Q: What does r2SCAN meta-GGA give for BaRu2C2 (#70)?
A: The NN Ru–C separation is 2.08 Å and the NN Ba–Ru separation is 3.04 Å.

Q: What does r2SCAN meta-GGA give for NaGaCl2F2 (Cmcm)?
A: The NN Ga–F separation is 1.80 Å, the NN Ga–Cl separation is 2.16 Å and the NN Na–F separation is 2.31 Å.

Q: What does r2SCAN+U give for BaFeF4 (Cmc21)?
A: The NN Fe–F separation is 1.98 Å and the NN Ba–F separation is 2.63 Å.

Task: estimate the r2SCAN+rVV10 result for Cs2CuPS4 (#70).
Answer: NN P–S separation 2.06 Å, NN Cu–S separation 2.34 Å and NN Cs–S separation 3.48 Å